1. a-SiO<sub>2</sub> (4.1 OH/nm²), reaction O-H* + HfCp2Me2 → O-Hf(C5H5)2Me* + CH4 (HfCp2Me2 = bis(cyclopentadienyl)dimethylhafnium) at a full inhibitor layer of bis(dimethylamino)dimethylsilane (bound by SiMe2(NMe2)2 + H* → SiC4H12N* + C2H7N; 2.1 per nm²), less one molecule per cell,, 1.45 nm² periodic slab, gas held at 10 Pa: transition-state theory on optB88-vdW//r2SCAN+rVV10 (remark: not checked against measurements; one patch of a glass that a learned potential made; the reference layer relaxed to a lower form; the slab has a lower form; with estimated vibrations) Arrhenius activation energy of the reaction from the adsorbed state (250 °C) 0.77 eV, log10 of the rate constant of the reaction from the adsorbed state in s⁻¹ (250 °C) 4.9, log10 of the reverse rate constant in s⁻¹ (250 °C) -10.2, Arrhenius activation energy of desorption of the gaseous product (250 °C) 0.08 eV, log10 of the rate constant of desorption of the gaseous product in s⁻¹ (250 °C) 11.8, log10 of the reaction probability per collision (250 °C) -3.4
2. amorphous Si<sub>3</sub>N<sub>4</sub> with surface densities of 4.3 NH<sub>2</sub> and 4.3 NH per nm², reaction N-H* + HfCp(NMe2)3 → N-Hf(C5H5)(NMe2)2* + HNMe2 (HfCp(NMe2)3 = (cyclopentadienyl)tris(dimethylamido)hafnium) at a full inhibitor layer of pivalic acid (bound by tBuCOOH + NH2* → C5H9O2* + NH3; 3.4 per nm²), less one molecule per cell,, 1.16 nm² periodic slab, gas held at 10 Pa: transition-state theory on rev-vdW-DF2//r2SCAN+rVV10 (remark: not checked against measurements; from a constrained structure, not a true saddle; its edge-sharing tetrahedra may be unusually reactive; one patch of a glass that a learned potential made; the slab has a lower form; with estimated vibrations) Arrhenius activation energy of the reaction from the adsorbed state (250 °C) 4.05 eV, log10 of the rate constant of the reaction from the adsorbed state in s⁻¹ (250 °C) -28.0, log10 of the reaction probability per collision (250 °C) -40.9
3. bare TiN(100), reaction [C2H3O2]* + Ru(EtCp)(dmpd) → dmpd* + [C2H3O2]Ru(EtCp)* (Ru(EtCp)(dmpd) = (2,4-dimethylpentadienyl)(ethylcyclopentadienyl)ruthenium) at a full inhibitor layer of acetic acid (bound by AcOH → C2H3O2* + ½ H2; 5.6 per nm²), 1.78 nm² cell, gas at 10 Pa: transition-state theory on optB88-vdW//r2SCAN+rVV10 (remark: not checked against measurements; from a constrained structure, not a true saddle; its electronic state is in doubt; with estimated vibrations) Arrhenius activation energy of the reaction from the adsorbed state (250 °C) 5.60 eV, log10 of the rate constant of the reaction from the adsorbed state in s⁻¹ (250 °C) -40.4
4. a-HfO<sub>2</sub> (6.7 OH/nm²), reaction [C5H7O2]* + Ru(tmm)(CO)3 → [C5H7O2]Ru(tmm)(CO)2* + CO (Ru(tmm)(CO)3 = tricarbonyl(trimethylenemethane)ruthenium) at a full inhibitor layer of acetylacetone (enol) (bound by Hacac + OH* → C5H7O2* + H2O; 3.3 per nm²), 1.19 nm² periodic slab, gas held at 10 Pa: transition-state theory on HSE06-D3(BJ)//r2SCAN+rVV10 (remark: not checked against measurements; one patch of a glass that a learned potential made; with estimated vibrations) Arrhenius activation energy of the reaction from the adsorbed state (250 °C) 2.27 eV, log10 of the rate constant of the reaction from the adsorbed state in s⁻¹ (250 °C) -8.7, log10 of the reverse rate constant in s⁻¹ (250 °C) 9.2, log10 of the reaction probability per collision (250 °C) -21.8